{"formula": "Y₄Ni₃PdAs₄", "sg": "Pmm2, no. 25", "xc": "PBEsol+DMFT", "largest lasting moment of a d shell in the paramagnet [μB]": 0.025, "largest instantaneous moment of a d shell [μB]": 0.966, "mass enhancement of the quasiparticles": 1.061}
{"formula": "Sr2AlNbO6", "sg": "Fm-3m", "case": "Co substituting for Al, 1 in 4", "xc": "HSE06 hybrid DFT", "calculated widest gap near the Fermi level [eV]": 3.839, "calculated gap between filled and empty levels [eV]": 3.839}
{"formula": "LaVO3", "sg": "Pnma", "case": "Cl substituting for O (5-fold site), 1 in 24", "xc": "r2SCAN+D3(BJ)", "remark": "not the ground state", "net spin moment of the cell [μB]": 17, "largest spin moment on one atom [μB]": 1.806}
{"formula": "Fe₂Al", "sg": "P-3m1, no. 164", "xc": "PBEsol+SOC", "density of states within about 0.2 eV of the Fermi level [states/eV per atom]": 0.592, "largest spin moment on one atom [μB]": 2.102, "largest orbital moment on one atom, in size [μB]": 0.040}